At the harmonic transition-state theory on r2SCAN+rVV10//rev-vdW-DF2 level, the reaction Ru(tmm)(CO)3* → Ru(tmm)(CO)2* + CO* on Ru(10-15) precovered with 11.8 H per nm² (1.69 nm² cell, tmm: trimethylenemethane) (remark: the same calculation in rev-vdW-DF2 missed its lab check on clean surfaces' barriers; may be too fast, as any rise to the separated fragments isn't counted) shows a log10(reaction probability per collision from the gas) at 300 °C, site blocking by the layer ignored of 0.0. At the harmonic transition-state theory on r2SCAN+rVV10//rev-vdW-DF2 level, the reaction RhCp(CO)2* → Rh(cyclo[CCHCHCHCH])(CO)2* + H* on Rh(211) precovered with 11.2 H per nm² (simulation cell of 1.78 nm² in the surface plane) (remark: the same calculation in rev-vdW-DF2 missed its lab check on clean surfaces' barriers; the barrier may be too low, as DFT didn't follow the whole path; DFT didn't follow the whole path; the saddle is mainly another motion than the bond's breaking; the slab's lower magnetic state isn't used; may be too fast, as any rise to the separated fragments isn't counted) shows a log10(reaction probability per collision from the gas) at 300 °C, site blocking by the layer ignored of 0.0. At the harmonic transition-state theory on optB88-vdW//rev-vdW-DF2 level, N₂H₄* → NH₂NH* + H* on Mo(321) precovered with 10.8 F/nm² (simulation cell of 1.11 nm² in the surface plane) (remark: the same calculation in rev-vdW-DF2 missed its lab check on clean surfaces' barriers; any barrier to entering the layer is left out) shows a log10(reaction probability per collision from the gas) at 300 °C, site blocking by the layer ignored of -0.4. According to harmonic transition-state theory on optB88-vdW//rev-vdW-DF2, the reaction chd* → cyclo[CH2CHCHCHCHCH]* + H* on Ir(111) precovered with 1.9 hfac per nm² (1.61 nm² cell, chd: 1,3-cyclohexadiene, hfac: hexafluoroacetylacetonate) (remark: the same calculation in rev-vdW-DF2 missed its lab check on clean surfaces' barriers; any barrier to entering the layer is left out; may be too fast, as any rise to the separated fragments isn't counted) has a log10(reaction probability per collision from the gas) at 300 °C, site blocking by the layer ignored of 0.0.